PuSb (space group Pm-3m); LDA; ΔE<sub>f</sub> -0.52 eV/atom [measured: PuSb (Fm-3m): formation enthalpy -150 kJ/mol, or -0.77732 eV/atom (298 K)]
AlAsSiS (space group P3m1), (0001) biaxial strain, ε<sub>∥</sub> = +1%, ε<sub>⊥</sub> = 0; RS-DDH; calculated energy band gap 2.05 eV
oxygen (space group I4/mmm); r2SCAN+D3(BJ) (remark: doubtful); average nearest-neighbor distance 1.220 angstrom; minimum first-shell distance around O 1.220 angstrom; longest center-to-vertex distance in the O coordination polyhedron 1.220 angstrom
CS<sub>14</sub> (space group R-3m), at 4 gigapascals; evGW0@r2SCAN; calculated lowest direct bandgap 4.052 eV
Cu<sub>2</sub>HfSSe<sub>2</sub> (space group C2/m), uniaxial [010] strain of +2.4%, laterally clamped; HSE06; average nearest-neighbor distance 2.412 angstrom; minimum first-shell distance around Se 2.416 angstrom; longest center-to-vertex distance in the Se coordination polyhedron 2.864 angstrom
Cd<sub>3</sub>ZnSTe<sub>3</sub> (space group R3m); PBEsol (remark: doubtful: the gap is so narrow that the bands may be inverted); electron band mass 0.06 m₀
Rb<sub>4</sub>KNaLi<sub>2</sub>Te<sub>4</sub> (space group I-42m); PET-OMat-S (machine-learned potential); ΔE<sub>f</sub> -0.99 eV/atom
PrTiGe (space group P4/nmm), +1.6% biaxial strain in the (100) plane; PBEsol; largest local spin magnetic moment μ<sub>spin</sub> 2.068 Bohr magnetons; energy difference ΔE with respect to the unstrained lattice -3.931 meV/atom; avg. in-plane stress (+ = tension) 1.609 GPa